DFT results

formula & symmetry & system & functional & remark & net reaction energy per atom removed [eV] \\
\hline
fluorinated α-Al2O3(0001) with 15.3×10¹⁴ F/cm² & - & reaction Al* + 3 F* + 2 SiBr4(g) → Al vacancy + AlFBr2(g) + 2 SiFBr3(g) at a top Al atom (originally bonded to 3 O and 3 F), in-plane supercell area: 1.37 nm2 & rev-vdW-DF2//r2SCAN+rVV10 & r2SCAN+rVV10 missed its lab check on which materials etch & 3.54 \\
NiCl2(10-14) & - & reaction Ni* + 2 Cl* + THF(g) → Ni vacancy + NiCl2(THF)(g) at a top Ni atom (originally bonded to 5 Cl), 1.44 nm² cell & rev-vdW-DF2//r2SCAN+rVV10 & not checked against measurements & 2.03 \\
(100) HfF4 surface & - & reaction Hf* + 4 F* + Zn(C2H5)2(g) → Hf vacancy + HfF3(C2H5)(g) + ZnF(C2H5)(g) at a top Hf atom (originally bonded to 6 F), in-plane supercell area: 1.52 nm2 & ωB97M-V//r2SCAN+rVV10 & r2SCAN+rVV10 missed its lab check on which materials etch & 4.72 \\
ScF3(100) at its fivefold site & - & reaction Sc* + 3 F* + 3 SiBr4(g) → Sc vacancy + ScBr3(g) + 3 SiFBr3(g) at a top Sc atom (originally bonded to 5 F), 1.62 nm² cell & r2SCAN+rVV10 & this method missed its lab check on which materials etch; the vacancy's form may be peculiar to r2SCAN+rVV10 & 4.06 \\
fluorinated monoclinic ZrO2(-111), with 18.0 F per nm² & - & reaction Zr* + 4 F* + PMe3(g) → Zr vacancy + ZrF4(PMe3)(g) at a top Zr atom (originally bonded to already come out onto the surface, 6.4 Å from its site, and has 6 F), in a rebuilt form of the surface, 1.33 nm² cell & ωB97M-V//r2SCAN+rVV10 & not checked against measurements; the surface has many rebuilt forms, and lower ones may exist; the surface is metastable, as it has a lower form & 1.67 \\
(01-12) InF3 surface & - & reaction In* + 3 F* + SiI4(g) → In vacancy + InF2I(g) + SiFI3(g) at a top In atom (originally bonded to 6 F), in-plane supercell area: 1.17 nm2 & rev-vdW-DF2//r2SCAN+rVV10 & r2SCAN+rVV10 missed its lab check on which materials etch & 2.78 \\
(010) YF3 surface & - & reaction Y* + 3 F* + 3 Hacac(g) → Y vacancy + Y(acac)3(g) + 3 HF(g) at a top Y atom (originally bonded to 8 F), in-plane supercell area: 1.66 nm2 & r2SCAN+rVV10 & this method missed its lab check on which materials etch & 5.18 \\
MgF2 bulk & P42/mnm & etch reaction MgF2(s) + PMe3(g) → MgF2(PMe3)(g) & ωB97M-V//r2SCAN+rVV10 & only r2SCAN+rVV10 has a lab check's verdict & 3.17 \\